* cubic perovskite BaMoO3: HSE06 (remark: doubtful: it includes the strain energy of another functional's geometry) E_f -2.4 eV/atom; vs measured: formation enthalpy -1234 kJ/mol
* PbZn4S5 (I4/mmm, tetragonal): N12 E_f -0.3 eV/atom
* Li2Ge4O9 (Pca2_1, orthorhombic): SevenNet-0 (machine-learned potential) E_f -1.8 eV/atom
* ScMnCl5 (C2/c, monoclinic): r²SCAN E_f -2.0 eV/atom
* CoPb2 (C2/m, monoclinic): HSE06 (remark: doubtful: it relaxed to a cell whose proportions differ from the given one's by over 8%) E_f 0.1 eV/atom
* ordered Al0.25Ga0.75P0.25As0.5Sb0.25 (P1, triclinic): LAK (remark: doubtful: it includes the strain energy of another functional's geometry) E_f -0.4 eV/atom
* tungsten monophosphide (P6_3/mmc, hexagonal): HSE06 (remark: doubtful: it includes the strain energy of another functional's geometry) E_f 0.4 eV/atom
* Ca2MgAg4Ga3 (P-4m2): PBEsol+D3(BJ) (remark: doubtful: it includes the strain energy of another functional's geometry) E_f -0.3 eV/atom
* PdNi3Si2 (P-6m2, hexagonal): PET-OMat-S (machine-learned potential) E_f -0.4 eV/atom
* TaHfW4 (C2/m): RPA@r2SCAN E_f 0.0 eV/atom
* K3Ba6Bi2SbO3 (C2/m, monoclinic): PBEsol E_f -1.5 eV/atom
* ordered HfIrCoIn0.5Ga0.5 (P-4m2, tetragonal): r2SCAN+rVV10 (remark: doubtful: it includes the strain energy of another functional's geometry) E_f -0.5 eV/atom